First-principles data

compound, system, theory, remark, result
amorphous 2:2:1 indium-gallium-zinc oxide, "Zn atom (neighbours O at 1.94, 1.97, 2.00 and 2.00 Å; nearest metal Ga at 3.05 Å; 2.59 Å from the defect) at interstitial H (charge +1; as a hydroxyl; nearest metals Zn at 2.4 Å, In at 2.4 Å, Zn at 2.6 Å, Ga at 2.7 Å and Zn at 2.9 Å)", r2SCAN ΔSCF, "not checked against measurements; a learned potential made the glass; without the cell's charged background, about 0.2 eV higher per unit of positive charge", Zn 2p BE shift vs. mean Zn BE of the defect-free film 0.27 eV
bixbyite indium(III) oxide, "Sr_In center, S6 site of the In sublattice, net charge -1, 1x10^20 defects per cm^3, ignoring scattering by free electrons and holes", r2SCAN + T-matrix and Boltzmann transport, this method missed its lab check on dopants that give free carriers; the defect's scattering is probably a little low, reduction in lattice thermal conductivity at 300 K 9.7 %; extra thermal resistivity at T = 300 K 8.0 m K/kW
(CH3)3CNH2 adsorbed on the nitrogen-terminated (10-11) face of epsilon-phase TaN, -, detailed balance with unit sticking on optB88-vdW//rev-vdW-DF2, the same calculation in rev-vdW-DF2 missed its lab check on binding energies, lg(k_des/s⁻¹) at T = 200 °C -3.8; lg(k_des/s⁻¹) at T = 300 °C -0.1; lg(k_des/s⁻¹) at T = 400 °C 2.4
Ge vacancy in free-standing puckered monolayer GeSe, -, HSE06, an unsure charge correction; such values missed their lab check, E(2+/0) - E_VBM -0.26 eV; E_CBM - E(2+/0) 2.17 eV; absolute (+2/0) transition level (vacuum level = 0) -5.38 eV; E(0/2-) - E_VBM 1.14 eV; E_CBM - E(0/2-) 0.76 eV; absolute (0/-2) transition level (vacuum level = 0) -3.97 eV